Calculated properties

At the MACE-MPA-0 (machine-learned potential) level, Sb2Se [C2/m] (remark: doubtful: it relaxed to a cell whose proportions differ from the given one's by over 8%) shows a bulk modulus B of 12 GPa.